Calculated properties

Calculations on C<sub>7</sub>H<sub>12</sub>Cl<sub>2</sub>O (space group #2) with r²SCAN + SOC yield a valence spin splitting of 0.00 meV, a valence spin splitting coefficient α of 0.00 eV Å, a conduction spin splitting of 0.00 meV and a conduction spin splitting coefficient α of 0.00 eV Å. Calculations on CsRbAg2HfSe4 (space group P2) with r²SCAN + SOC yield a valence spin splitting of 15 meV, a valence spin splitting coefficient α of 0.08 eV Å and a conduction spin splitting of 0.00 meV. With r²SCAN + SOC, we obtain for Rb<sub>2</sub>KMg<sub>2</sub>H<sub>7</sub> (space group #139) a valence spin splitting of 0.00 meV, a valence spin splitting coefficient α of 0.00 eV Å, a conduction spin splitting of 0.00 meV and a conduction spin splitting coefficient α of 0.00 eV Å. Calculations on ordered Na<sub>0.5</sub>Li<sub>0.5</sub>TaSe<sub>2</sub> (space group #164) with r²SCAN + SOC yield a valence spin splitting of 0.00 meV, a valence spin splitting coefficient α of 0.00 eV Å, a conduction spin splitting of 0.00 meV and a conduction spin splitting coefficient α of 0.00 eV Å. With r²SCAN + SOC, we obtain for LiTl(BF<sub>4</sub>)<sub>2</sub> (space group #148) a valence spin splitting of 0.00 meV, a valence spin splitting coefficient α of 0.00 eV Å, a conduction spin splitting of 0.00 meV and a conduction spin splitting coefficient α of 0.00 eV Å. Calculations on CuPt-type In<sub>0.5</sub>Ga<sub>0.5</sub>P with r²SCAN + SOC yield a valence spin splitting of 0.00 meV and a conduction spin splitting of 0.00 meV. Calculations on C<sub>6</sub>H<sub>6</sub>S<sub>5</sub> (space group #14) with r²SCAN + SOC yield a valence spin splitting of 0.00 meV, a valence spin splitting coefficient α of 0.00 eV Å, a conduction spin splitting of 0.00 meV and a conduction spin splitting coefficient α of 0.00 eV Å. Calculations on Sr<sub>3</sub>LaV<sub>3</sub>O<sub>12</sub> (space group #8) with r²SCAN + SOC yield a valence spin splitting of 0.00 meV and a conduction spin splitting of 0.00 meV. Calculations on K<sub>2</sub>S<sub>5</sub> (space group #19) with r²SCAN + SOC yield a valence spin splitting of 0.00 meV and a conduction spin splitting of 3 meV. With r²SCAN + SOC, we obtain for HgUO<sub>2</sub>(TeO<sub>3</sub>)<sub>2</sub> (space group #12) a valence spin splitting of 0.00 meV, a valence spin splitting coefficient α of 0.00 eV Å, a conduction spin splitting of 0.00 meV and a conduction spin splitting coefficient α of 0.00 eV Å. Calculations on RaPb<sub>2</sub>S<sub>3</sub> (space group #71) with r²SCAN + SOC yield a valence spin splitting of 0.00 meV, a valence spin splitting coefficient α of 0.00 eV Å, a conduction spin splitting of 0.00 meV and a conduction spin splitting coefficient α of 0.00 eV Å. Calculations on Ba<sub>2</sub>InAsO (space group #11) with r²SCAN + SOC yield a valence spin splitting of 0.00 meV, a valence spin splitting coefficient α of 0.00 eV Å, a conduction spin splitting of 0.00 meV and a conduction spin splitting coefficient α of 0.00 eV Å. With r²SCAN + SOC, we obtain for CsAlO2 (space group Fd-3m) a valence spin splitting of 0.00 meV, a valence spin splitting coefficient α of 0.00 eV Å, a conduction spin splitting of 0.00 meV and a conduction spin splitting coefficient α of 0.00 eV Å. With r²SCAN + SOC, we obtain for HfS<sub>2</sub> (space group #166) a valence spin splitting of 0.00 meV, a valence spin splitting coefficient α of 0.00 eV Å, a conduction spin splitting of 0.00 meV and a conduction spin splitting coefficient α of 0.00 eV Å. Calculations on C<sub>17</sub>H<sub>14</sub>BFN<sub>2</sub>O<sub>2</sub> (space group #4) with r²SCAN + SOC yield a valence spin splitting of 0.00 meV and a conduction spin splitting of 0.00 meV. Calculations on CsGeI<sub>3</sub> (space group #160) with r²SCAN + SOC yield a valence spin splitting of 0.00 meV, a valence spin splitting coefficient α of 0.08 eV Å, a conduction spin splitting of 46 meV and a conduction spin splitting coefficient α of 0.88 eV Å. Calculations on Sr<sub>4</sub>Nb<sub>2</sub>O<sub>9</sub> (space group #176) with r²SCAN + SOC yield a valence spin splitting of 0.00 meV, a valence spin splitting coefficient α of 0.00 eV Å, a conduction spin splitting of 0.00 meV and a conduction spin splitting coefficient α of 0.00 eV Å. With r²SCAN + SOC, we obtain for Rb2CaCl3F (space group Immm) a valence spin splitting of 0.00 meV, a valence spin splitting coefficient α of 0.00 eV Å, a conduction spin splitting of 0.00 meV and a conduction spin splitting coefficient α of 0.00 eV Å. With r²SCAN + SOC, we obtain for C<sub>9</sub>H<sub>8</sub>S<sub>3</sub> (space group #19) a valence spin splitting of 7 meV and a conduction spin splitting of 0.00 meV. With r²SCAN + SOC, we obtain for elpasolite Cs<sub>2</sub>NaLuF<sub>6</sub> a valence spin splitting of 0.00 meV, a valence spin splitting coefficient α of 0.00 eV Å, a conduction spin splitting of 0.00 meV and a conduction spin splitting coefficient α of 0.00 eV Å. With r²SCAN + SOC, we obtain for Pd<sub>2</sub>OF<sub>2</sub> (space group #141) a valence spin splitting of 0.00 meV, a valence spin splitting coefficient α of 0.00 eV Å, a conduction spin splitting of 0.00 meV and a conduction spin splitting coefficient α of 0.00 eV Å. Calculations on BaIn<sub>4</sub>Se<sub>7</sub> (space group #31) with r²SCAN + SOC yield a valence spin splitting of 7 meV, a valence spin splitting coefficient α of 0.06 eV Å, a conduction spin splitting of 0.00 meV and a conduction spin splitting coefficient α of 0.07 eV Å. Calculations on C10H10Cl2Cr2N2O6 (space group P21/c) with r²SCAN + SOC yield a valence spin splitting of 0.00 meV, a valence spin splitting coefficient α of 0.00 eV Å, a conduction spin splitting of 0.00 meV and a conduction spin splitting coefficient α of 0.00 eV Å. Calculations on Sr<sub>3</sub>MgTa<sub>2</sub>O<sub>9</sub> (space group #164) with r²SCAN + SOC yield a valence spin splitting of 0.00 meV, a valence spin splitting coefficient α of 0.00 eV Å, a conduction split off energy of 0.34 eV, a conduction spin splitting of 0.00 meV and a conduction spin splitting coefficient α of 0.00 eV Å. Calculations on Cu<sub>2</sub>ZnSiTe<sub>3</sub>S (space group #8) with r²SCAN + SOC yield a valence spin splitting of 25 meV, a valence spin splitting coefficient α of 0.43 eV Å, a conduction spin splitting of 16 meV and a conduction spin splitting coefficient α of 0.51 eV Å. Calculations on CsCl-type SrTe (space group #221) with r²SCAN + SOC yield a valence spin splitting of 0.00 meV, a valence spin splitting coefficient α of 0.00 eV Å, a conduction spin splitting of 0.00 meV and a conduction spin splitting coefficient α of 0.00 eV Å. With r²SCAN + SOC, we obtain for InAtBr2 (space group C2/m) a valence spin splitting of 0.00 meV, a valence spin splitting coefficient α of 0.00 eV Å, a conduction spin splitting of 0.00 meV and a conduction spin splitting coefficient α of 0.00 eV Å. Calculations on (C<sub>6</sub>H<sub>10</sub>N<sub>2</sub>)(ClO<sub>4</sub>)<sub>2</sub> (space group #2) with r²SCAN + SOC yield a valence spin splitting of 0.00 meV, a valence spin splitting coefficient α of 0.00 eV Å, a conduction spin splitting of 0.00 meV and a conduction spin splitting coefficient α of 0.00 eV Å. Calculations on SnAs<sub>2</sub>Te<sub>4</sub> (space group #166) with r²SCAN + SOC yield a valence spin splitting of 0.00 meV, a valence spin splitting coefficient α of 0.00 eV Å, a conduction spin splitting of 0.00 meV and a conduction spin splitting coefficient α of 0.00 eV Å. Calculations on K<sub>3</sub>TlBr<sub>6</sub> (space group #14) with r²SCAN + SOC yield a valence spin splitting of 0.00 meV, a valence spin splitting coefficient α of 0.00 eV Å, a conduction spin splitting of 0.00 meV and a conduction spin splitting coefficient α of 0.00 eV Å. Calculations on BiSbCl (space group #12) with r²SCAN + SOC yield a valence spin splitting of 0.00 meV, a valence spin splitting coefficient α of 0.00 eV Å, a conduction spin splitting of 0.00 meV and a conduction spin splitting coefficient α of 0.00 eV Å. Calculations on C<sub>11</sub>H<sub>12</sub>N<sub>6</sub>O<sub>3</sub> (space group #9) with r²SCAN + SOC yield a valence spin splitting of 0.00 meV and a conduction spin splitting of 0.00 meV.